With r2SCAN+rVV10, we obtain for D03 triiron silicide (-2.4% strain applied along the [110] axis) a net magnetization of 1.66 μ_B/atom. Measurements on unstrained Fe3Si (DO3, Fm-3m) find a saturation moment per atom of 1.2 μB (extrapolated to 0 K).